Computed values

| Crystal | Space group | Method | Remark | Estimated lowest 4f→5d absorption energy of Ce³⁺ [eV] |
|---|---|---|---|---|
| Ba7SiO4(BO3)3Br | P63mc | r²SCAN+U ΔSCF, scaled to measurement | in a strongly distorted host | 3.58 |
| KLuO2 | R-3m | r²SCAN+U ΔSCF, scaled to measurement | - | 2.26 |